DFT results

* α-cristobalite SiO2(101) surface with 4.9 single silanol groups per nm², gain peak (mostly the O-H stretch of OH bonded to Hf and Si) in the infrared difference spectrum (after less before, reacting groups only, field normal to the surface, 20 cm-1 line width) of the step Hf-O-H* + Hf(NMe2)4 → Hf-O-Hf(NMe2)3* + HNMe2 (earlier: HfCl4 binds at O-H and loses Cl as HCl, then H2O replaces the grafted group's Cl with OH, releasing HCl (three times)), 1.6 nm² cell: r2SCAN+rVV10 (remark: such values missed their lab check in r2SCAN+rVV10; the product may have lower forms) vibrational frequency in the harmonic approximation 3603 cm⁻¹